CrMg14MnO16 [Pmmm] by r2SCAN+U => quadrupole coupling size (Cr) 27.5 MHz, highest NQR line (Cr) 15.5 MHz
LuO4P [I41/a] by r2SCAN shifted to the HSE06 gap => onset of direct absorption at 1 per μm 8.00 eV, theoretical onset above band gap 0.14 eV, onset of direct absorption at 10 per μm 8.14 eV, direct absorption at 589 nm 0.00 per μm, efficiency of an ideal solar cell 0.5 μm thick by direct absorption 0.0 %
BiEuO9W2 [Pnma] by r2SCAN shifted to the HSE06 gap => refractive index at long wavelengths 2.06, electronic permittivity 4.23, refractive index at 589 nm 2.11, birefringence at long wavelengths 0.078, birefringence at 589 nm 0.086, Abbe number 24
Sb2Te2Se [Pnma] by r2SCAN+rVV10 => field gradient Vzz (Se) -35.9 ×10²¹ V/m², field gradient's asymmetry (Se) 0.46
Ba2Sn2Sb2P [C2/m] by r2SCAN+rVV10 => field gradient Vzz (Sb) -22.5 ×10²¹ V/m², field gradient's asymmetry (Sb) 0.27, quadrupole coupling size (Sb) 296 MHz, highest NQR line (Sb) 87.5 MHz, field gradient Vzz (P) 11.1 ×10²¹ V/m², field gradient's asymmetry (P) 0.24
AlMn3 [Fm-3m] by DFT-r2SCAN => mean Bader basin volume (Mn) 14.9 Å³, mean Bader basin volume (Al) 14.1 Å³
ScTi2AlN [P4/mmm] by DFT-r2SCAN => elastic constant (C11) 229 GPa, elastic constant (C12) 167 GPa, elastic constant (C13) 71.2 GPa, elastic constant (C33) 278 GPa, elastic constant (C44) 85.8 GPa, elastic constant (C66) 69.2 GPa
CaPd2Sn4Sr [Amm2] by DFT-r2SCAN => plasma frequency 4.49 eV, rms Fermi velocity 7.60 ×10⁵ m/s, resistivity times mean free path 19.4 ×10⁻¹⁶ Ω m², lowest plasma frequency 4.45 eV, highest plasma frequency 4.52 eV, resistivity times mean free path along best axis 17.5 ×10⁻¹⁶ Ω m²